DFT results

Crystal & System & Method & Remark & Result \\
\hline
first transition state in the aqueous cleavage of the Sn-O bond of Sn(OH)3-OIn(OH)2(H2O) (a cluster model of an oxide of In, Ga, Zn or Sn, such as IGZO or ITO) by HF2⁻ & 3 further explicit waters, etchant at 1 mol/L, a path on which the metal first binds the new group; at this point: Sn-F forms and H transfer & ωB97M-V/SMD//B3LYP-D4 & - & Sn-O Wiberg bond order (bond to the leaving group) 0.42; intrinsic atomic orbital charge on the central Sn 1.95 e; intrinsic atomic orbital charge on the leaving O -0.89 e; Sn-F Wiberg bond order (forming bond) 0.04 \\
clean GaN(000-1)-2×2 with Ga adatoms & neutral B atom on Ga's site, 1.05 nm² cell & r2SCAN+rVV10 & - & mean length of the B atom's bonds to the host (in an adatom's place) 1.91 Å; mean length of the B atom's bonds to the host (in the second atomic layer) 1.66 Å; mean length of the B atom's bonds to the host (in the fourth atomic layer) 1.65 Å; mean length of the B atom's bonds to the host (in the sixth atomic layer) 1.66 Å \\
gaseous AuI & name: gold monoiodide & CCSD(T)//ωB97X-D3(BJ) & not checked against measurements; includes a large, rough spin-orbit shift & vertical ionization energy 9.04 eV; adiabatic ionization energy 9.04 eV \\
aqueous cleavage of the Si-H bond of Si(OSiH3)3-H (a cluster model of silicon's native oxide) by two HF & associative route in 1 M pre-associated etchant with 3 extra explicit solvent waters & ωB97M-V/C-PCM//B3LYP-D4 & this method missed its lab check & Gibbs energy of the reactant complex relative to the separated reactants (25 °C) 47.4 kJ/mol; Gibbs energy of the first transition state relative to the separated reactants (Si-F forms and 2 H transfers, 25 °C) 81.7 kJ/mol; Gibbs energy of the intermediate relative to the separated reactants (adduct, 25 °C) 69.9 kJ/mol; Gibbs energy of the second transition state relative to the separated reactants (Si-H breaks and 2 H transfers, 25 °C) 105.8 kJ/mol; Gibbs energy of the product complex relative to the separated reactants (25 °C) -57.8 kJ/mol \\